compound	space group	method	result
HfOS	P2₁3	rev-vdW-DF2	formation energy per atom -2.7 eV per atom
ThBe₂H₃	P3̄m1	r2SCAN	net spin moment 0.0 μ_B/atom
Mo3B4	Immm	r2SCAN	formation energy per atom -0.4 eV per atom
Tl₂(OH)Cl	P2₁/m	r2SCAN	calculated minimum direct energy gap 2.65 eV
MgPdAs	F4̄3m	r2SCAN	r2SCAN plasma frequency 5.95 eV; electrical resistivity of a square nanowire 8 nm wide at room temperature (r2SCAN) 35.2 micro-ohm cm; r2SCAN electron-phonon resistivity at 77 K in the Ziman approximation 4.72 micro-ohm cm; phonon-limited (1/ρ)(dρ/dT) at room temperature from r2SCAN 0.35 % per K; Drude momentum relaxation time at room temperature calculated with r²SCAN 5.7 fs; ρ_max/ρ_min over crystal directions in r2SCAN 1
CsAuSe₃	C2/c	r2SCAN	high-frequency dielectric constant 6.65
Sr₅Cd₂Se₇	C2/m	HSE06	calculated VBM–CBM gap 2.7 eV
KLiSe	P4/nmm	HSE06	calculated minimum direct energy gap 3.64 eV